First-principles data

We ran HSE06 hybrid DFT on rhombohedral AlAuS2 (R3m) and found that its theoretical smallest valence-to-conduction band gap at the same k-point is 2.291 eV and its median optical excitation energy is 6.407 eV.
We ran HISS on C6H4F8N2O6 (P-1) and found that its theoretical smallest valence-to-conduction band gap at the same k-point is 7.363 eV.
When monoclinic C2H2Cl4 (P21/c) (at 0.5 GPa) is calculated with GW (G0W0@r2SCAN), the theoretical smallest valence-to-conduction band gap at the same k-point is 8.441 eV.
We ran HSE06+D3(BJ) on rhombohedral At3P (R-3) (on the lattice of AsAt3) and found that its theoretical smallest valence-to-conduction band gap at the same k-point is 2.043 eV.